DFT results

Au/InP(110) interface with an interlayer of 2 atomic layers of MgSe by PBE → energy barrier for electrons 0.912 eV, log₁₀(midgap DOS) 13.16 per eV and cm², ideal work of adhesion 0.893 J/m2